Computed values

MnCdCu3AsO6 (space group C2) by r²SCAN+U => net magnetic moment μ 0.0 μB/atom
titanium manganese germanide (Ti6MnGe) (space group Cmc21) by r2SCAN => net magnetic moment μ 0.0 μB/atom
BiGeRuO7 (space group C2) by r²SCAN+rVV10 (remark: the magnetic order is undecided) => net magnetic moment μ 0.2 μB/atom
Bi2MnHfS6 (space group Pmn21) by r²SCAN+rVV10 => net magnetic moment μ 0.0 μB/atom
barium manganese fluoride (BaMnF6) (space group R-3m) by r²SCAN+U (remark: the magnetic order is undecided) => net magnetic moment μ 0.4 μB/atom
yttrium gold indium selenide (YAu2InSe5) (space group P-1) by r²SCAN+rVV10 => net magnetic moment μ 0.0 μB/atom
intermetallic V3Co (space group Fm-3m) by r2SCAN => net magnetic moment μ 0.2 μB/atom
barium hafnium niobium telluride (Ba2HfNbTe6) (space group P3) by r2SCAN => net magnetic moment μ 0.0 μB/atom
scandium niobium nitride (Sc3NbN4) (space group P3m1) by r2SCAN => net magnetic moment μ 0.0 μB/atom
barium indium aluminum silicide (BaInAlSi) (space group P21/c) by r2SCAN => net magnetic moment μ 0.0 μB/atom
LaHfCoSi (space group Amm2) by r2SCAN => net magnetic moment μ 0.4 μB/atom
gallium hafnium oxide (Ga2HfO5) (space group Pnnm) by r2SCAN => net magnetic moment μ 0.0 μB/atom
niobium germanide (Nb3Ge5) (space group I4/mcm) by r2SCAN => net magnetic moment μ 0.0 μB/atom
BiSeO2 (space group P1) by r²SCAN+rVV10 => net magnetic moment μ 0.0 μB/atom
Sr2FeO3F (space group P4/nmm) by r²SCAN+U => net magnetic moment μ 0.0 μB/atom
tin antimonide (Sn3Sb2) (space group R-3m) by r²SCAN+rVV10 => net magnetic moment μ 0.0 μB/atom
CuAuGeSe3 (space group P4/nmm) by r²SCAN+rVV10 => net magnetic moment μ 0.0 μB/atom
copper scandium oxide (CuSc3O5) (space group Pmn21) by r2SCAN => net magnetic moment μ 0.0 μB/atom
intermetallic SrNi5 (space group Pnma) by r2SCAN => net magnetic moment μ 0.5 μB/atom
niobium carbide (Nb3C) (space group I4/mmm) by r2SCAN => net magnetic moment μ 0.0 μB/atom
lanthanum ytterbium telluride (La2Yb2Te5) (space group Cmcm) by r²SCAN+rVV10 => net magnetic moment μ 0.0 μB/atom
Be2AsN3 (space group Cmc21) by r²SCAN+rVV10 => net magnetic moment μ 0.0 μB/atom
zinc niobium fluoride (ZnNbF6) (space group P21/c) by r2SCAN (remark: the magnetic order is undecided) => net magnetic moment μ 0.1 μB/atom
VSnMgCuO6 (space group P-1) by r²SCAN+U => net magnetic moment μ 0.0 μB/atom
tin telluride (Sn5Te4) (space group P4/nmm) by r²SCAN+rVV10 => net magnetic moment μ 0.0 μB/atom
cobalt tin germanide (Co2SnGe) (space group P21/c) by r2SCAN => net magnetic moment μ 0.0 μB/atom
LiGaSiSe4 (space group I-4) by HSEsol => net magnetic moment μ 0.0 μB/atom
intermetallic Sc3Co4Pd2In3 (space group P-3m1) by r2SCAN => net magnetic moment μ 0.0 μB/atom
lanthanum copper oxide (La3CuO5) (space group R3m) by r2SCAN => net magnetic moment μ 0.0 μB/atom
cesium nickel oxide (Cs3NiO2) (space group P42/mnm) by r2SCAN (remark: the magnetic order is undecided) => net magnetic moment μ 0.2 μB/atom
GeSb4Se4 (space group P-3m1) by r²SCAN+D4 => net magnetic moment μ 0.0 μB/atom
strontium bismuth niobium oxide (SrBiNbO5) (space group Pca21) by r2SCAN => net magnetic moment μ 0.0 μB/atom